Calculated properties

With GGA-PBEsol, we obtain for TaSnSe2 (P63/mmc) an atomic volume of 22.8 Å3/atom. With GGA-PBEsol, we obtain for K$_{2}$Sr$_{2}$STe$_{2}$ (Immm) an E$_{form}$ of -1.38 eV atom⁻¹. With r²SCAN, we obtain for Y$_{4}$CuIn (P2$_{1}$/m) a density of states N(E) averaged over approximately E$_{F}$ ± 0.4 eV of 0.869 states/eV per atom. With GGA-PBEsol, we obtain for ScCu5 (F-43m) an atomic volume of 12.9 Å3/atom. Calculations on a neutral Cl-on-Mn antisite in Tl2MnCl2Br4 (I4/mmm) (36-atom cell) with HSE yield a calculated width of the largest electronic gap close to E$_{F}$ of 0.407 eV, a total magnetic moment per cell of 10 μ_B and a maximum spin magnetic moment on a single atom of 3.450 μ_B. With SevenNet-l3i5 (machine-learned potential), we obtain for a neutral interstitial O atom (O$_{\mathrm{i}}$) in ScPt$_{7}$ (Fm$\bar{3}$m) (32-atom simulation cell, Pt-rich chemical potentials) a formation energy E$_{f}$ of 0.52 eV. With HSE, we obtain for Hf$_{3}$RuZn$_{2}$ (P4/mmm) a calculated band gap E$_{g}$ of 0.00 eV. Calculations on a (010) slab of LaIrAl (Pnma) (6.4 Å thick layer) with r²SCAN yield a mean nearest-neighbor separation of 2.644 angstrom, a z$_{max}$ − z$_{min}$ of the slab's atomic positions of 4.282 angstrom and a shortest interatomic distance of 2.528 angstrom. With mBEEF, we obtain for a (110) slab of YLuS$_{3}$ (Cmcm) (10.7 Å thick layer) (remark: doubtful: it includes the strain energy of another functional's geometry) a surface energy γ of 0.97 J/m2. Calculations on the (100) surface of NbSiC2 (Pmn21) (9.5 Å film) with HSE (remark: doubtful: it includes the strain energy of another functional's geometry) yield a surface energy γ of 1.88 J/m2. With GGA-PBEsol, we obtain for Er substituting for In (4-fold site) in InTe (I4/mcm) (1 in 16) a lattice constant a of 8.246 angstrom, a c lattice constant of 7.149 angstrom, a doped-site bond distance d$_{avg}$, averaged over the 4 nearest neighbours of 2.982 angstrom and a relative change in mean atomic volume of -0.446 %. Calculations on a Pb substitutional on Ag (Pb$_{\mathrm{Ag}}$) in LaAu$_{4}$Ag$_{2}$ (I4/mmm) (doped with 12.5% lead) with GGA-PBEsol yield a density of states N(E) averaged over approximately E$_{F}$ ± 0.4 eV of 0.438 states/eV per atom. Calculations on a Si substitutional on Al (Si$_{\mathrm{Al}}$) in BaZn$_{3}$Al$_{4}$ (P4/mmm) (1 in every 16 substituted) with r²SCAN+rVV10+SOC yield a density of states N(E) averaged over approximately E$_{F}$ ± 0.4 eV of 0.306 states/eV per atom. With DFT-LDA, we obtain for the (110) surface of NH4At (P-43m) (6.2 Å film) (remark: doubtful) a calculated band gap E$_{g}$ of 5.04 eV. With WC, we obtain for ordered Al$_{0.5}$Ga$_{0.5}$BiO$_{4}$ (Immm) a calculated band gap E$_{g}$ of 0.00 eV. With HSE, we obtain for LuMoN$_{3}$ (R3c) an E$_{form}$ of -0.88 eV atom⁻¹. Calculations on the (10-10) surface of BaCu2Si (P63/mmc) (3.6 Å film) with MACE-MPA-0 (machine-learned potential) yield a surface energy γ of 1.01 J/m2. With HSE, we obtain for CsScCdBr6 (P312) (remark: doubtful) a hole effective mass (harmonic mean over directions) of 3.542 m_e. With DD-RSH-CAM, we obtain for a Ni substitutional on Se (Ni$_{\mathrm{Se}}$) (3-fold site) in Bi$_{2}$Se$_{3}$O$_{10}$ (C2/c) (1 in every 6 substituted) (remark: doubtful) a calculated width of the largest electronic gap close to E$_{F}$ of 2.909 eV. With GGA-PBEsol, we obtain for KNaCuS$_{2}$ (Cmc2$_{1}$) a density of states N(E) averaged over approximately E$_{F}$ ± 0.4 eV of 0.380 states/eV per atom. With GGA-PBEsol, we obtain for Li$_{2}$ScInTe$_{4}$ (Fdd2) an atomic volume of 25.5 Å3/atom. Calculations on Ta substituting for Se in CuSeO4 (C2/c) (1 in 6) with HSE (remark: doubtful) yield a calculated width of the largest electronic gap close to E$_{F}$ of 2.700 eV. With HSE, we obtain for Sn$_{5}$S$_{6}$ (C2/m) a lattice constant a of 7.581 angstrom, a unit-cell edge length b of 11.28 angstrom, a c lattice constant of 7.092 angstrom, a D$_{calc}$ of 4.422 g/cm^3, a mean nearest-neighbor separation of 2.603 angstrom and a lattice angle β of the conventional cell of 103.2 °. With r²SCAN+rVV10, we obtain for a Co substitutional on As (Co$_{\mathrm{As}}$) (6-fold site) in monoclinic As$_{2}$Te$_{3}$ (1 in every 12 substituted) an energy of substitution of -0.19 eV. With MS-PBEl, we obtain for NbRhCoGa (I$\bar{4}$m2) a density of states N(E) averaged over approximately E$_{F}$ ± 0.4 eV of 0.535 states/eV per atom. Calculations on a (11$\bar{2}$0) slab of SrLaIr$_{2}$Ga$_{2}$ (P$\bar{3}$m1) (8.6 Å thick layer) with HSE yield a vacuum work function of 2.96 eV. With r²SCAN+rVV10, we obtain for Nb substituting for Si in In2Si2O7 (Fd-3m) (1 in 8) a calculated width of the largest electronic gap close to E$_{F}$ of 2.146 eV and a calculated highest occupied to lowest unoccupied eigenvalue gap of 0.000 eV. With r²SCAN+rVV10, we obtain for a free-standing 2D crystal of MnSn$_{2}$O$_{2}$Cl$_{2}$ (C2/m) (1-layer) (remark: not the ground state) a magnetic moment of 0.71 μB/atom. Calculations on a (101) slab of VMo$_{4}$GeSi$_{2}$ (I4/mcm) (6.5 Å thick layer) with HSEsol yield a density of states N(E) averaged over approximately E$_{F}$ ± 0.2 eV of 0.463 states/eV per atom. With r²SCAN+D3(BJ), we obtain for a free-standing 2D crystal of HfSeTe (C2/m) (1-layer) a VBM depth below vacuum of 5.07 eV. Calculations on PbCd$_{3}$S$_{4}$ (Cm) with DFT-LDA yield a m$_{e}$* of 0.45 m_e. With r²SCAN, we obtain for CaAu$_{2}$Si$_{2}$ (I4/mmm) a lattice constant a of 4.332 angstrom and a c lattice constant of 10.05 angstrom. Measurements on it find a = 4.32, c = 10.02 Å (ThCr2Si2 type, single crystal, X-ray diffraction).